Simulation summary

According to r²SCAN shifted to the HSE06 gap, FrNa2Be6(BO3)5 in No. 5 has a photon energy at which the direct absorption coefficient reaches 1 μm⁻¹ of 6.80 eV, a calculated excess of the optical onset over the energy gap of 0.70 eV, a photon energy at which the direct absorption coefficient reaches 10 μm⁻¹ of 8.23 eV, a direct optical absorption coefficient α at λ = 589 nm of 0.00 per μm and a photovoltaic efficiency limit of a 0.5 μm film from direct optical transitions of 0.0 %.
According to r²SCAN shifted to the HSE06 gap, Cu2O(SeO4) in No. 12 has a photon energy at which the direct absorption coefficient reaches 1 μm⁻¹ of 3.32 eV, a calculated excess of the optical onset over the energy gap of 0.00 eV, a photon energy at which the direct absorption coefficient reaches 10 μm⁻¹ of 3.37 eV, a direct optical absorption coefficient α at λ = 589 nm of 0.00 per μm and a photovoltaic efficiency limit of a 0.5 μm film from direct optical transitions of 2.2 %.